## GeSiO4 (space group Cmmm), (010) surface, 15.3 Å film
DFT-r2SCAN results
surface energy γ: 1.3 J/m^2

## Ni1 Sn2 Y6 (space group P-62m), Ge substituting for Sn, 1 in 6
PBEsol+DMFT results
maximum dynamically screened moment of a d shell in the paramagnetic state: 0.058 Bohr magnetons
largest instantaneous d-electron local moment: 1.040 Bohr magnetons

## NaCoF3 (space group Pnma), (100) surface, 5.6 Å film
DFT-PBEsol results
remark: not the ground state
ionization energy: 4.6 eV

## Fe1 O8 Rb1 S2 (space group P-3), neutral O monovacancy (2-fold site), 36-atom cell
PBEsol+U results
remark: not the ground state
cell spin magnetic moment: 15 Bohr magnetons
largest atomic spin magnetic moment: 4.279 Bohr magnetons

## H2 S2 Se1 Th2 (space group R-3m), freestanding sheet, 1 layer
r²SCAN+D3(BJ) results
enthalpy of formation: -1.7 eV/atom

## Au2Cu3InSn6 (space group P-3m1), neutral Sn vacancy (site 2 of 3), 36-atom cell, from the pure elements
SevenNet-l3i5 (machine-learned potential) results
defect formation energy: 0.9 eV

## B2 Ir3 (space group Fdd2), neutral Ir monovacancy (site 2 of 2), 30-atom cell, B-rich
DFT-PBEsol results
defect formation energy: 1.9 eV

## Y2Ir4RhB4 (space group Fmmm), neutral Rh-on-Ir antisite (site 1 of 2), 33-atom cell
DFT-HSE06 results
DOS within ~0.4 eV of E_F: 0.220 states/eV per atom

## Al2 Nb1 Pt3 (space group P4/mmm), (101) surface plane, 10.9 Å film
r²SCAN+SOC results
remark: doubtful: it includes the strain energy of another functional's geometry
surface energy γ: 2.0 J/m^2

## UNi2P2 (space group I4/mmm), neutral Ni-on-P antisite, 25-atom cell, from the pure elements
PET-OMat-S (machine-learned potential) results
defect formation energy: 1.3 eV

## N2 O1 Ti2 (space group Cmc2_1), (010) surface plane, 6.0 Å film
DFT-HSE06 results
ionization energy: 5.6 eV

## strontium fluoroberyllate (space group P2_1/c), Cu substituting for Be, 1 in 8
DFT-HSE06 results
calculated largest energy gap near the Fermi level: 4.808 eV
calculated E_LUMO − E_HOMO: 4.808 eV
cell spin magnetic moment: 1 Bohr magnetons
largest atomic spin magnetic moment: 0.824 Bohr magnetons

## Sc2MoAl3 (space group R-3m)
PBEsol+DMFT results
maximum dynamically screened moment of a d shell in the paramagnetic state: 0.171 Bohr magnetons
largest instantaneous d-electron local moment: 1.792 Bohr magnetons

## Ca1 Co1 O8 S2 (space group C2/m), neutral O monovacancy (site 1 of 3), 36-atom cell
DFT-r2SCAN results
cell spin magnetic moment: 9 Bohr magnetons
largest atomic spin magnetic moment: 2.659 Bohr magnetons

## Cr1 Mo1 N4 Ti2 (space group P3m1)
DFT-PBEsol results
remark: without LO-TO splitting
highest-frequency Γ mode without LO–TO splitting: 639 cm^-1

## Ca3 Ga2 O6 (space group I4/mmm), (101) surface plane, 11.1 Å film
HSE12 results
calculated E_g^dir: 4.363 eV

## Nb4W2SiGe3 (space group Amm2)
vdW-DF3-opt1 results
volume per atom: 16 Å³ per atom

## Ge3 Hf1 Pd3 Sc2 (space group Amm2), (010) surface plane, 5.8 Å film
DFT-HSE06 results
electron work function: 3.6 eV

## post-perovskite calcium iridate, (110) surface plane, 9.0 Å film
DFT-PBEsol results
electron work function: 4.8 eV

## PbSnS3 (space group Pnma), (010) surface, 3.9 Å film
DFT (LDA) results
ionization energy: 6.3 eV

## Fe3As (space group P63/mmc), (0001) surface, 10.5 Å film
HSE03 results
electron work function: 4.4 eV

## delta-tungsten carbide, Ru substituting for W, 1 in 18
DFT-r2SCAN results
substitution energy: 1.2 eV

## WCr, (001) film, about 13 Å thick ({110} on the underlying cubic axes), with Mn for the outermost Cr
DFT-r2SCAN results
remark: doubtful
total magnetic moment per atom: 0.2 Bohr magnetons per atom

## Sn1 Te4 Y5 (space group I4/m), neutral antisite Y on the Te sublattice, 30-atom cell
DFT-r2SCAN results
average outward displacement of the defect's nearest neighbors: -0.019 Å
largest displacement of a host atom: 0.883 Å